First-principles data

formula & case & method & remark & result \\
\hline
acid hydrolysis of the Zr–O bond in the ZrO2 cluster model Zr(OH)3-OZr(OH)3 by aqueous H3O⁺ & extra explicit H2O: 3, etchant: 1 mol/L, reaction type: hydrolysis & ωB97M-V/C-PCM//B3LYP-D4 & this method missed its lab check; the change with temperature is unreliable; the metal has fewer neighbors than in many solids, so may react far more easily than its film; the metal may hold too few waters; ωB97M-V's barriers on metals are below measured ones; forms with a further bridge, which can be much lower, were left out & base-10 logarithm of the per-bond Eyring rate in s⁻¹ at 80 °C and an etchant concentration of 1 mol L⁻¹ -0.8; base-10 logarithm of the per-bond Eyring rate in s⁻¹ at 160 °C and an etchant concentration of 1 mol L⁻¹ 1.5 \\
Mo/Ta2N/Mo sandwich with bcc (110) leads and ~10 Å of melt-quenched Ta2N & average of 3 small cells, bottom to top, close-packed directions parallel & r2SCAN + Landauer transport & this method missed its lab check on sharp joins of pure metals; a learned potential made the glass; the film has reacted with the leads & resistance-area product 3.14 fΩ m² \\
the gas-phase protolysis Ti(N(CH3)2)4 + N2H4 → Ti(N(CH3)2)3(NH2NH) + HN(CH3)2 & - & transition-state theory with Eckart tunneling on PBE0-D3(BJ)//ωB97X-D3(BJ) & the same calculation in ωB97M-V missed its lab check on rates & decadic logarithm of the reaction rate constant in cm³ per molecule per second at 100 °C in the high-pressure limit -20.5; decadic logarithm of the reaction rate constant in cm³ per molecule per second at 200 °C in the high-pressure limit -19.5; decadic logarithm of the reaction rate constant in cm³ per molecule per second at 300 °C in the high-pressure limit -18.8; decadic logarithm of the reaction rate constant in cm³ per molecule per second at 400 °C in the high-pressure limit -18.2 \\
F at the coincidence interface of Ir(111) with N-terminated TiN(111) & substituting on the most compressed Ir site, one solute atom per 1.02 nm², matched at 16:13 surface cells, rotated by 13.9°, TiN strained by 0.8% and 0.8% & r²SCAN & not checked against measurements; an idealized interface, with no sites tried inside the TiN & segregation energy relative to a substitutional site in bulk Ir (negative = favorable segregation) -0.92 eV \\
aqueous [Cd(HO2)2(H2O)4] complex & octahedral, singlet, ligand bound by 2 O, protonated at O ×2; ligand, in any protonation state: peroxide & B3LYP-D4/C-PCM with no outer waters & - & d_min(Cd–O_ligand) 2.199 Å; longest bond length from Cd to the ligand's O 2.210 Å; shortest Cd–OH2 bond length 2.423 Å; length of the longest cadmium–water bond 2.510 Å \\
gas-phase dissociation NHBr2⁻ (in loosely held pieces) → NBr2⁻ (as loosely held pieces) + H & - & ωB97M-V//ωB97X-D3(BJ) & not checked against measurements & energy of dissociation at 0 K 3.48 eV \\
bare cobalt(0001) & reaction [C6H17N2Si]* + CoCp2 → C5H5* + [C6H17N2Si]Co(C5H5)* (CoCp2 = bis(cyclopentadienyl)cobalt) at a full inhibitor layer of bis(dimethylamino)dimethylsilane (bound by SiMe2(NMe2)2 → SiC6H17N2* + ½ H2; 0.7 per nm²), surface cell area 1.47 nm² & r2SCAN+rVV10 & - & Bader atomic charge of the N atom taking part in the reaction, at the transition state -1.52 e \\
amorphous In-Ga-Zn-O (In:Ga:Zn = 3:2:1) & O atom (neighbours Ga at 1.88 Å (which has 4 O), In at 2.30 Å (6 O), In at 2.36 Å (6 O), In at 2.54 Å (6 O); H at 2.13 Å; 2.13 Å from the defect) at interstitial H (charge 0; as H on metal; nearest metals Ga at 1.9 Å, In at 2.4 Å, In at 2.5 Å, In at 2.6 Å and Ga at 2.9 Å) & LAK on r2SCAN geometries & a learned potential made the glass; this form is never the stable one in HSE06 & isotropic hyperfine interaction constant of the ¹⁷O nucleus -45.0 MHz; ¹⁷O hyperfine coupling A_xx (smallest-magnitude principal value) -12.0 MHz; principal ¹⁷O hyperfine coupling constant of intermediate magnitude -13.0 MHz; largest-magnitude principal component of the oxygen-17 hyperfine interaction -110 MHz \\
the gas-phase protolysis Al(CH3)3 + HN(CH3)2 → Al(N(CH3)2)(CH3)2 + CH4 & - & PBE0-D3(BJ)//ωB97X-D3(BJ) & the same calculation in ωB97M-V missed its lab check on activation energies & activation enthalpy ΔH‡ at 298 K for the singlet pathway from isolated reactants -4.1 kJ/mol \\
the reaction CH2C* → CHC* + H* on Ru(10-15) & - & rev-vdW-DF2 & - & C-H bond length in the transition state (breaking bond) 1.60 Å; transition-state imaginary-mode wavenumber with immobile slab atoms, sign dropped 834 cm-1; q_Bader(ads) at the TS -0.77 e; zero-point energy correction to the forward activation energy -0.10 eV \\
one Rh atom on free-standing monolayer 1T-PtS2 with one S vacancy in the upper face & where it lands from above & r2SCAN+rVV10 & - & electrons lost by Rh according to Bader charge analysis 0.31 e; Hirshfeld spin moment of Rh 1.01 μB; spin moment of the whole cell (N↑ − N↓) 1 μB; d_min(Rh–Pt) 2.51 Å \\
hydrogen-passivated Si0.5Ge0.5(100)-2×1 surface (one H on each dimer atom) & surface Si atom (bonded to Si and 2 Ge, and to C of the adsorbate; level with the adsorbate-free surface's top heavy atom) beside reacted C2H4 (turned into C2H5 (with H from the slab, on Si)), coverage 0.82 × 10¹⁴ cm⁻² & HSE06 ΔSCF on r2SCAN+rVV10 geometries & one random arrangement of the alloy; other products may be lower & BE(Si 2p3/2) relative to E_vac of the surface prior to adsorption (single-line experimental calibration) 104.17 eV; binding energy offset of the silicon 2p3/2 photoemission peak from the substrate's own peak 0.17 eV \\